Within rev-vdW-DF2, Ge2BiSb3Te8 (space group R3m) (biaxial ε_∥ = -0.75%, (0001) plane) is found to have an energy relative to the unstrained cell of 0.797 meV/atom and a mean in-plane stress, positive in tension of -0.533 GPa.
Within SevenNet-l3i5 (machine-learned potential), PbSnSTe (space group Pmm2) (biaxial ε_∥ = -0.5%, (001) plane) is found to have an energy relative to the unstrained cell of 0.276 meV/atom and a mean in-plane stress, positive in tension of -0.281 GPa.